Computed values

Crystal, Symmetry, Case, Method, Average DOS within approximately ±0.4 eV of the Fermi level [states/eV per atom]
CaYPd₄Al₂, "P6̄m2, hexagonal", "La on the Y site, 1 out of 4", hybrid DFT (HSE06), 0.423
Ti₂SiN, "P6₃/mmc, hexagonal", "neutral Ti vacancy, calculated in a cell of 32 atoms", DFT (PBEsol), 0.423